DFT results

Calculations on Pb substituting for Sn (next to 6 S) in NbSnS3Se in P3m1 (1 in 6) with rVV10 yield a substitutional energy of 1.35 eV. Calculations on Ga replacing Zn ($\mathrm{Ga_{Zn}}$) (site 2 of 4) in BeZn$_{7}$Te$_{8}$ in No. 38 (1 in 14) with AM05 yield a theoretical largest energy gap near the Fermi level of 0.669 eV and a theoretical energy of the lowest unoccupied state relative to the highest occupied state of 0.000 eV. Calculations on the (010) surface plane of YbH$_{2}$O$_{2}$Cl in No. 11 (7.0 Å film) with SOGGA (remark: 4f levels left out) yield a CBM depth below vacuum of 2.51 eV. With r2SCAN, we obtain for Ba$_{3}$ZrRu$_{2}$O$_{9}$ in No. 194 a heat of formation of -2.56 eV atom⁻¹. With MACE-MPA-0 (machine-learned potential), we obtain for a neutral Si vacancy ($\mathrm{V_{Si}}$) (next to 1 Ge, 1 Si and 2 Sn) in ordered Sn$_{0.125}$Ge$_{0.6875}$Si$_{0.1875}$ in No. 6 (32-atom cell, from the pure elements) an E$_{f}$ of 1.05 eV. With PBEsol, we obtain for Ba substituting for Sr in SrCaAu2Sn2 in P-3m1 (1 in 6) a substitutional energy of -0.03 eV. With rVV10, we obtain for Te replacing Br ($\mathrm{Te_{Br}}$) (next to 3 Mn) in MnFeBr$_{4}$ in No. 166 (1 in 16) an average DOS within approximately ±0.4 eV of the Fermi level of 0.568 states/eV per atom, a spin polarisation near the Fermi level of -51.58 %, a total magnetic moment per cell of 34.82 μ_B and a maximum site-projected spin moment of 4.502 μ_B. Calculations on RhGaSe3 in P21/m with HSE06+D3 yield a lattice parameter a of 6.295 Å, a cell length b of 3.738 Å, a lattice parameter c of 9.852 Å, a crystal density of 5.928 g/cc, a mean nearest-neighbour distance of 2.410 Å and a ∠(a, c) of the conventional cell of 98.27 deg. Calculations on the (100) surface of WSi in P4/nmm (11.0 Å film) with PBEsol yield a specific surface energy of 3.35 J/m². Calculations on the (001) surface of SrH4N2 in I41/amd (13.6 Å film) with SCAN yield a VBM depth below vacuum of 4.11 eV. With r2SCAN, we obtain for Y$_{2}$PtCu$_{4}$Ga$_{3}$ in No. 115 an average DOS within approximately ±0.4 eV of the Fermi level of 0.486 states/eV per atom. Calculations on the (100) surface plane of IrF$_{4}$ in No. 43 (14.0 Å film) with LDA (remark: doubtful: the smearing may have much effect on the result) yield a maximum site-projected spin moment of 1.730 μ_B. With HISS, we obtain for the (311) surface of Pt3Al in Pm-3m (5.8 Å film) (remark: doubtful: it includes the strain energy of another functional's geometry) a specific surface energy of 2.16 J/m². Calculations on MoRuGe$_{4}$ in No. 11 with r2SCAN yield a lattice parameter a of 6.308 Å, a cell length b of 3.529 Å, a lattice parameter c of 8.371 Å, a crystal density of 8.693 g/cc, a mean nearest-neighbour distance of 2.573 Å and a ∠(a, c) of the conventional cell of 91.50 deg. Calculations on the (010) surface plane of ordered Ge$_{0.75}$Si$_{0.25}$ in No. 25 (19.5 Å film, hydrogen-capped) with HSE06 yield a VBM depth below vacuum of 4.47 eV. With r²SCAN+D3(BJ), we obtain for a sheet of ZrPt2S2Se4 in Cm (2 layers) a cleavage energy of 0.42 J/m². Calculations on Y$_{3}$Cu$_{4}$SiGe$_{3}$ in No. 44 with PBEsol yield a volume per atom of 16.9 Å³/atom. With r2SCAN, we obtain for Hg substituting for B (next to 2 As and 2 Sb) in B5P2As2Sb in Imm2 (1 in 25) a lattice parameter a of 3.424 Å, a cell length b of 3.370 Å, a lattice parameter c of 24.41 Å, an average bond length at the dopant site (4 nearest neighbors) of 2.485 Å and a relative variation of the volume per atom of 3.138 %. Calculations on Nb in No. 229 with PBEsol yield an average DOS within approximately ±0.4 eV of the Fermi level of 1.411 states/eV per atom. Calculations on NiIn$_{4}$ in No. 166 with LDA yield an average DOS within approximately ±0.4 eV of the Fermi level of 0.489 states/eV per atom. With PBEsol, we obtain for M'-type GdTaO$_{4}$ a heat of formation of -3.34 eV atom⁻¹. Calculations on BaRhCu$_{2}$ in No. 166 with rev-vdW-DF2 yield a theoretical band gap of 0.00 eV. Calculations on the (100) surface of Ba2Sc2Sb2P in I4/mmm (4.9 Å film) with PBEsol yield a specific surface energy of 0.65 J/m². Calculations on the (100) surface plane of IrSiTe in No. 14 (5.8 Å film) with PBEsol yield a specific surface energy of 0.96 J/m². With r2SCAN, we obtain for Si replacing Al ($\mathrm{Si_{Al}}$) in YAlGeO$_{5}$ in No. 55 (1 in 4) a substitutional energy of 3.54 eV. Calculations on CaAgF$_{4}$ in No. 140 with SevenNet-l3i5 (machine-learned potential) yield a heat of formation of -2.58 eV atom⁻¹. With WC, we obtain for the (110) surface plane of AuInSb in No. 216 (9.4 Å film) (remark: doubtful) an average DOS within approximately ±0.2 eV of the Fermi level of 0.521 states/eV per atom. Calculations on a neutral Cu vacancy (site 1 of 3) in PtPd4Cu3 in Pmma (32-atom cell) with r2SCAN yield an average displacement of first-nearest-neighbor atoms away from the defect site of -0.017 Å and a largest displacement magnitude among host-lattice atoms of 0.056 Å. With HSE03, we obtain for the (10-10) surface plane of Mg$_{2}$Pd$_{3}$Sn in No. 164 (11.7 Å film) a theoretical band gap of 0.00 eV. Calculations on Cu$_{2}$AlGaO$_{4}$ in No. 44 with WC (remark: doubtful: it includes the strain energy of another functional's geometry) yield a CuAlO$_{2}$–CuGaO$_{2}$ mixing energy (P63/mmc endmembers as reference) of 7.834 meV atom⁻¹. Calculations on Sc$_{6}$Ge$_{2}$N in No. 225 with WC yield an average DOS within approximately ±0.4 eV of the Fermi level of 1.031 states/eV per atom. With PBEsol+DMFT, we obtain for Pt$_{2}$NiCuAl$_{4}$ in No. 99 a max. long-lived d moment (PM state) of 0.039 μ_B, an instantaneous d-shell moment (maximum over sites) of 0.914 μ_B and a quasi-particle mass in units of the bare band mass of 1.028.